Computed values

Q: What does hybrid DFT (HSE06) give for Rb3ZnF6 (#2) (on the lattice of K3ZnF6)?
A: The computed bandgap energy is 0.00 eV.